Computed values

With r²SCAN, we obtain for an N dangling bond (backed by two Si) with Se in place of the N near the interface of SiO2 on Si3N4 (within non-crystalline Si3N4, 6.0 Å from interface no. 2) (remark: one site in one model; the glass itself may hold the carrier; the same calculation in HSE06 missed its lab check) an ε(+1/0) − E_VBM, a-Si3N4 of 0.03 eV.